Simulation summary

At the PBEsol level, Hf-site-substituted SrHfO3 in the perovskite structure (2 Sn per 8 f.u.) (single SQS realization in space group P21/m, no external stress, a ≤ b ≤ c in the pseudocubic frame) (remark: the same calculation in PBEsol on the r2SCAN+rVV10 structure missed its lab check) shows an electronic contribution to the permittivity along a of 4.37, an electronic dielectric constant ε∞ along b of 4.41 and a high-frequency dielectric constant along c of 4.41.
According to PBEsol, the band of the C-H stretch of CH3 bonded to N (the highest in wavenumber of 3 such; one mode per cell) at the reacting site after the step O-H* + Hf(NMe2)4 → O-Hf(NMe2)3* + HNMe2 on (10-10) surface of AlN with one OH group bonded to each outermost aluminum and one hydrogen atom to each outermost nitrogen (0.9 nm² supercell) (remark: the product may have lower forms) has a harm. freq. of 2992 cm-1.
At the rev-vdW-DF2//r2SCAN+rVV10 level, the ligand transfer O* + Hacac → O-H* + acac*, which hands acac to a top La atom (originally bonded to 6 O) on bare hexagonal La2O3(0001) (1.20 nm² cell) (remark: not checked against measurements) shows an E(TS) − E(adsorbed state) of 0.05 eV, a ΔETS (relative to the separated reactants) of -0.84 eV, a transition-state energy relative to the final state, ETS − EFS of 0.64 eV and an overall activation barrier (maximum energy increase from any state to a subsequent one) of 0.05 eV.
According to HISS, substitutional lanthanum (La_Hf) near the interface in an amorphous HfO2-on-InGaZn4O7 stack, both layers amorphous (0.8 Å into the amorphous HfO2 from interface 1, at a site bonded to 5 O, Fermi level at the VBM of amorphous InGaZn4O7, against double hcp La and hcp Hf) (remark: one site in one model; a hybrid's energy for a metal is a doubtful reference; not checked against measurements) has a defect formation energy E_f for q = +1 of 0.42 eV, a defect formation energy E_f for q = 0 of 3.43 eV and a defect formation energy E_f for q = -1 of 4.99 eV.
According to PBEsol ΔSCF on HSE06 geometries, a Si atom (bonded to 2 N at 1.80 to 1.88 Å and 2 Si at 2.40 to 2.51 Å; 1.6 Å from the defect's centre; 1.5 Å into the amorphous Si4O5N2 from the interface) at an N vacancy (charge 0; spin moment 1 μB; 1.6 Å into the amorphous Si4O5N2 from the interface) in a stack of Si4O5N2/Si(001) (remark: atoms' shifts narrowly missed their lab check; one small model of the interface; the carrier is trapped on other atoms nearby; the frozen core made Si's shifts 12% too large in test molecules) has an initial-state Si 2p binding energy shift relative to the same atom in the defect-free structure of 0.07 eV and a core-hole screening contribution to the Si 2p shift with respect to the same atom in the absence of the defect of -0.31 eV.
According to harmonic transition-state theory on optB88-vdW//rev-vdW-DF2, Hf(NH2)F3* dissociation to Hf(NH)F3* + H* on the HfN(100) surface exposing both Hf and N (remark: the same calculation in rev-vdW-DF2 missed its lab check on barriers; the barrier may be too low, as DFT didn't follow the whole path) has a log₁₀ of the forward rate constant kf (s⁻¹) at 200 °C of 4.2, a log₁₀ of the forward rate constant kf (s⁻¹) at 300 °C of 5.8, a log₁₀ of the forward rate constant kf (s⁻¹) at 400 °C of 7.0 and a log10 of the reverse rate coefficient in s⁻¹ per surface site at 300 °C, for unit coverages of the reacting species of 0.2.
According to r2SCAN+rVV10, the band of the antisymmetric Ti-N stretch of NH bonded to three Ti (mixed with the antisymmetric Ti-N stretch of N bonded to Mo and three Ti; 13 modes per cell) at the reacting site after the step N-H* + MoO2Cl2 → N-MoO2Cl* + HCl on NH-terminated TiN(111), with NH occupying all the next-layer N sites (0.9 nm² supercell) (remark: not checked against measurements; an idealized termination; the product may have lower forms; less sure, as it couples to atoms that were held) has a surface-normal component of the infrared intensity per cell of 0.9 km/mol.
According to r2SCAN, substitutional O in Ge (at the measured lattice, charge -1, C2v symmetry, local vibrational mode: the 2nd highest of 2) has a harmonic ¹⁶O → ¹⁸O isotope shift for the defect O atom of -6.0 cm-1.
According to PBEsol on HSE06 geometries, a Ta substitutional on Hf paired with a N substitutional on O in m-HfO2 (charge +1, spin 1/2, on the O site with 3 Hf at a mean 2.08 Å, about C1 symmetry, nucleus: Ta with 6 O at 1.94 to 2.17 Å and 1 N at 2.02 Å, part of the defect, 2.02 Å from the atom with the most spin) (remark: transition-metal guests' couplings missed their lab check; this charge is never the stable one; the PAW potential made test molecules' isotropic parts too large; the isotropic part lacks core polarization) has a ¹⁸¹Ta isotropic hyperfine constant a of -68.3 MHz.
At the DD-PBE0 + transition-state theory with r2SCAN prefactors level, vacant O site in amorphous In–Ga oxide (In:Ga = 1:1) (independent structural model 6 with 180 atoms) (remark: a learned potential made the glass; not checked against measurements) shows a base-10 logarithm of the diffusivity prefactor D0 in cm²/s in the +2 charge state, 100–400 °C of 0.0.
According to PBEsol ΔSCF on r2SCAN+rVV10 geometries, an Al atom (bonded to 2 C, and to 3 Co of the surface) of intact adsorbed AlEt3 on bare Co(0001) (coverage 1.19 per nm²) (remark: not checked against measurements; partly dissociated, with a bond stretched by over 18%; at best metastable, as a reacted form is lower) has a core-level Al 2p3/2 binding-energy shift (relative to Al bonded to 3 C in gaseous AlEt3, after adding the adsorbate-free surface's work function) of -1.44 eV.
At the PBEsol + Landauer transport level, S at the (21-31) twin boundary in hcp Ru (interstitial, 1.07 solute atoms per nm²) (remark: the same calculation in r2SCAN missed its lab check on pure metals' clean boundaries; may not be converged) shows a RA_doped − RA_clean of -0.007 fΩ m², a specific resistance (resistance × area) of 0.760 fΩ m², a mean electron reflectance of 53.4 % and an areal Landauer conductance of 0.7034 ×10¹⁵ S/m².
At the optB86b-vdW on r2SCAN geometries level, Cd diffusion by exchange with a vacancy in trigonal Ni-Al compound Ni2Al3 (space group P-3m1) (replacing aluminum, with an aluminum-site vacancy as its partner) (remark: not checked against measurements; an upper bound; activation energies built on it missed their lab check) shows an Em in the (001) plane of 0.99 eV, an upper-bound activation energy for migration in three dimensions of 1.47 eV and a highest transition-state energy among the impurity hops, referenced to the ground-state impurity–vacancy complex of 0.57 eV.
According to HSE06 on r2SCAN+rVV10 geometries, AlN in the flat-layer P6_3/mmc-type hexagonal structure (planarity imposed), with Ca on 16.7% and Zr on 16.7% of cation sites (in-plane cell vectors of the wurtzite phase's (0001) plane scaled by +3% biaxial strain, one special quasi-random Al32Ca8Zr8N48 cell) (remark: this method missed its lab check) has a calculated electronic band gap (counting any defect levels) of 1.6 eV.
At the G0W0 from r2SCAN + r2SCAN relaxation energies level, Si at an interstitial site in cubic ordered In0.25Al0.75As (space group P-43m) (chemically ordered alloy) (remark: a charge may not be stable; a lower state may be missing; not converged with the cell's size; not checked against measurements) shows a (0/2−) thermodynamic transition level above the valence band edge of 2.06 eV.
At the r2SCAN level, an intact Si–O bond near the interface between SiO2 and Si(001) (0.7 Å into the amorphous SiO2 from interface 1, total charge 0, reaction: Si-O + NH3 → Si-NH2 + H-O) (remark: one path at one site in one model; the bonds that change differ from those named; not checked against measurements) shows a reaction energy, ΔE of 1.69 eV.
At the LAK on r2SCAN geometries level, an O atom (bonded to 3 In; to 4 In without the defect; 2.29 Å from the defect) at an O vacancy (charge +2; the missing O was bonded to 4 In; nearest metals In at 2.4 Å, In at 2.4 Å, In at 2.6 Å, In at 2.7 Å and In at 3.6 Å) in amorphous In-Zn oxide (In:Zn = 5:1) (remark: such values missed their lab check; a learned potential made the glass) shows a nuclear quadrupole coupling constant C_Q of ¹⁷O of 5.49 MHz.
At the r2SCAN level, an O monovacancy in rutile GeO2 (M_tot = 0 μ_B at q = +2, M_tot = 1 μ_B at q = +1) (remark: one charge is never the lowest (negative U)) shows a mass-weighted atomic displacement between the relaxed +2 and +1 charge states of 2.26 amu^½ Å and a largest atomic displacement between the +2 and +1 charge states of 0.18 Å.
At the RPBE ΔSCF on r2SCAN+rVV10 geometries level, a surface Ni atom (bonded to 9 Ni, and to Mo of the adsorbate; level with the adsorbate-free surface's top heavy atom) beside the adsorbed product of the step MoO2Cl2 → MoO2Cl* + Cl* on bare Ni(111) (coverage 1.20 per nm²) (remark: its lab check passed, but had no case like this; its calibration, in a metal, may not carry over; the product may have lower forms; about the mean of a spin-split line) shows a binding energy of the Ni 2p3/2 photoemission line (zero at the Fermi level, calibrated using one measured line) of 852.52 eV.
At the transition-state theory on RPBE//r2SCAN+rVV10 level, the etch step CHF3(g) → CF2 (near the surface, with no covalent bond to it) + F (on 1 C) + H (on 1 C) (CHF3 breaking its C-F bond) on bare diamond(100) surface in its (2×1) symmetric-dimer reconstruction (1.01 nm² supercell) (remark: not checked against measurements; its electronic state is in doubt; other bonds change too; r2SCAN+rVV10's magnetism here may be an artefact) shows a log base 10 of the number of barrier crossings per second per open site from the gas at 25 °C and 1 Torr of -30.8, a log base 10 of the number of barrier crossings per second per open site from the gas at 250 °C and 1 Torr of -16.8 and a log base 10 of the number of barrier crossings per second per open site from the gas at 600 °C and 1 Torr of -9.1.
At the rev-vdW-DF2 level, the band of the bend of CH bonded to two C and Hf (mixed with the C-C stretch of CH bonded to two C and Hf; the 3rd highest in wavenumber of 7 such; 3 modes per cell) at the reacting site after the step O-H* + Hf(MeCp)2Me(OMe) → O-Hf(MeCp)Me(OMe)* + MeCpH on OH-terminated α-cristobalite SiO2(101) with 4.9 single Si-OH groups per nm² (1.6 nm² supercell) (remark: not checked against measurements; the product may have lower forms) shows a surface-normal component of the infrared intensity per cell of 3.1 km/mol.
At the r2SCAN level, an In atom (neighbours O at 2.02, 2.07, 2.18, 2.22, 2.30 and 2.50 Å; nearest metal In at 3.00 Å) in a-In–Ga–Zn–O with cation ratio In:Ga:Zn = 3:2:1 (defect-free quenched configuration #5) (remark: not checked against measurements; a learned potential made the glass) shows an initial-state chemical shift of the In 1s binding energy from its mean in the defect-free film of -0.12 eV.
According to r2SCAN, a Zn atom (neighbours O at 1.98, 2.02, 2.08, 2.14 and 2.17 Å; nearest metal In at 2.89 Å) in a-In–Ga–Zn–O with cation ratio In:Ga:Zn = 3:1:1 (defect-free quenched configuration #7) (remark: not checked against measurements; a learned potential made the glass) has an initial-state chemical shift of the Zn 1s binding energy from its mean in the defect-free film of 0.03 eV.
According to rev-vdW-DF2, H2* → 2 H* on Ir(211) with 2.2 nm⁻² of preadsorbed hexafluoroacetylacetonate (1.82 nm² cell, hfac: hexafluoroacetylacetonate) (remark: this method missed its lab check on clean surfaces' barriers; the saddle is mainly another motion than the bond's breaking; the clean surface's value is doubtful; the clean surface's cell may differ in width) has a ΔΔE_TS (covered − clean, each vs. gas phase) of -0.28 eV.